{"formula": "[PdI(H2O)3]⁺ in aqueous solution", "case": "square-planar coordination, spin singlet", "xc": "B3LYP-D4/C-PCM with no outer waters", "max. harmonic vib. freq. [1/cm]": 3790}
{"formula": "[Ba(C3H3O4)(H2O)8]⁺ in aqueous solution", "case": "capped square antiprismatic, singlet, ligand bound by 1 carboxyl O, protonated at carboxyl O; ligand, in any protonation state: malonate", "xc": "B3LYP-D4/C-PCM with no outer waters", "max. harmonic vib. freq. [1/cm]": 3850}
{"formula": "[Ga(C3H4N2)3(H2O)3]3+ (solvent: water)", "case": "octahedral, singlet, ligand bound by 3 ring N, protonated at ring N ×3; ligand, in any protonation state: imidazole", "xc": "B3LYP-D4/C-PCM with no outer waters", "max. harmonic vib. freq. [1/cm]": 3803}
{"formula": "aqueous-phase [Ag(CH2N5)(OH)]−", "case": "linear, singlet, ligand bound by 1 ring N; ligand, in any protonation state: 5-aminotetrazolate", "xc": "B3LYP-D4/C-PCM with no outer waters", "max. harmonic vib. freq. [1/cm]": 3799}
{"formula": "aqueous-phase [WO2(C7H4O3)(OH)(H2O)]−", "case": "distorted octahedral, singlet, ligand bound by 1 carboxyl O and 1 phenolic O; ligand, in any protonation state: salicylate", "xc": "B3LYP-D4/C-PCM with no outer waters", "max. harmonic vib. freq. [1/cm]": 3834}
{"formula": "[Cu(NH3)4(H2O)]3+ (solvent: water)", "case": "five-coordinate square pyramid, singlet state", "xc": "B3LYP-D4/C-PCM with no outer waters", "max. harmonic vib. freq. [1/cm]": 3835}
{"formula": "aqueous [Cr(C3H4N2)2(H2O)4]³⁺", "case": "octahedral, quartet, ligand bound by 2 ring N, protonated at ring N ×2; ligand, in any protonation state: imidazole", "xc": "B3LYP-D4/C-PCM with no outer waters", "max. harmonic vib. freq. [1/cm]": 3795}
{"formula": "[La(NO3)(OH)(H2O)6]⁺ in aqueous solution", "case": "distorted dodecahedral, singlet, ligand bound by 1 O; ligand, in any protonation state: nitrate", "xc": "B3LYP-D4/C-PCM with no outer waters", "max. harmonic vib. freq. [1/cm]": 3842}
{"formula": "aqueous-phase [NiCl4(H2O)2]−", "case": "octahedral, spin multiplicity 2", "xc": "B3LYP-D4/C-PCM with no outer waters", "max. harmonic vib. freq. [1/cm]": 3807}
{"formula": "aqueous [Ce(H3SiO4)2(H2O)6]⁺", "case": "square antiprismatic, doublet, ligand bound by 2 O, protonated at O ×6; ligand, in any protonation state: silicate", "xc": "B3LYP-D4/C-PCM with no outer waters", "max. harmonic vib. freq. [1/cm]": 3839}
{"formula": "[Pt(NH2OH)(OH)(H2O)2]⁺ in aqueous solution", "case": "square planar, singlet, ligand bound by 1 amine N, protonated at O on N; ligand, in any protonation state: hydroxylamine", "xc": "B3LYP-D4/C-PCM with no outer waters", "max. harmonic vib. freq. [1/cm]": 3780}
{"formula": "aqueous [WCl(OH)3(H2O)2]", "case": "distorted octahedral, triplet", "xc": "B3LYP-D4/C-PCM with no outer waters", "max. harmonic vib. freq. [1/cm]": 3817}
{"formula": "aqueous-phase [Cu(H2P2O7)(H2O)2]−", "case": "distorted T-shaped, singlet, ligand bound by 1 phosphoryl O, protonated at phosphoryl O ×2; ligand, in any protonation state: pyrophosphate", "xc": "B3LYP-D4/C-PCM with no outer waters", "max. harmonic vib. freq. [1/cm]": 3820}
{"formula": "[Cr(H2PO4)2(H2O)4]⁺ in aqueous solution", "case": "octahedral, quartet, ligand bound by 2 phosphoryl O, protonated at phosphoryl O ×4; ligand, in any protonation state: phosphate", "xc": "B3LYP-D4/C-PCM with no outer waters", "max. harmonic vib. freq. [1/cm]": 3793}
{"formula": "[Sn(C2O4)2(H2O)2](aq)", "case": "octahedral, singlet, ligand bound by 4 carboxyl O; ligand, in any protonation state: oxalate", "xc": "B3LYP-D4/C-PCM with no outer waters", "max. harmonic vib. freq. [1/cm]": 3746}
{"formula": "WF2(OH)4²⁻ (aq)", "case": "octahedral structure, 2S + 1 = 3", "xc": "B3LYP-D4/C-PCM with no outer waters", "max. harmonic vib. freq. [1/cm]": 3787}